DFT results

Y3TaO7(110) [C222_1] on a ZrO2(111) [Fm-3m] substrate
functional: r2SCAN+rVV10 with HSE06 band edges
VBM of Y3TaO7 relative to ZrO2: 0.315 eV
CBM of Y3TaO7 relative to ZrO2: 0.385 eV

MoO3(100) [Pnma] on a MoS2(0001) [P6_3/mmc] substrate
functional: r2SCAN+rVV10 with HSE06 band edges
VBM of MoO3 relative to MoS2: -2.30 eV
CBM of MoO3 relative to MoS2: -0.544 eV